Simulation summary

TASK gives a C dangling bond (backed by three Si) with As in place of the C near the interface of SiO2 on the polar faces of 4H-SiC (1.0 Å into the 4H-SiC from interface 2, the C face, (000-1), of 4H-SiC against SiO2) (remark: one site in one model; one charge is only metastable; the same calculation in HSE06 missed its lab check) a thermodynamic transition level ε(+1/0) relative to the 4H-SiC valence band maximum of -0.07 eV.

hybrid DFT (HSE06) gives interstitially incorporated C close to where the Al₂O₃ film meets the 4H-SiC(0001) substrate (1.7 Å into the 4H-SiC from interface 2, the C face, (000-1), of 4H-SiC against Al2O3, bonded to 2 C at charge +2, bonded to 2 C + 1 Si at charge -2) (remark: one site in one model; a metastable level; includes a wider rearrangement of the stack; the defect moves or rebonds away from this site; not converged with the cell's size; this method missed its lab check) a thermodynamic transition level ε(+2/+1) relative to the 4H-SiC valence band maximum of 1.37 eV, a +2/+1 defect level measured down from the conduction-band bottom of 4H-SiC of 1.77 eV, an ε(+2/+1) − E_VBM, a-Al₂O₃ of 3.85 eV, a thermodynamic transition level (+2/+1), energy below the conduction band minimum of amorphous Al₂O₃ of 1.59 eV, a thermodynamic transition level ε(+1/0) relative to the 4H-SiC valence band maximum of 0.85 eV and a +1/0 defect level measured down from the conduction-band bottom of 4H-SiC of 2.28 eV.